Calculated properties

| Crystal | Symmetry | System | Method | Result |
|---|---|---|---|---|
| Fe3CoNi2 | Pmmm | - | DFT-PBE | net magnetic moment 1.77 μB per atom |
| Ag1 Ca1 Zn1 | C2/m | (0 0 1)-oriented surface, slab thickness = 10.6 Å | DFT-PBEsol | density of states within about 0.2 eV of the Fermi level 0.589 states/eV per atom |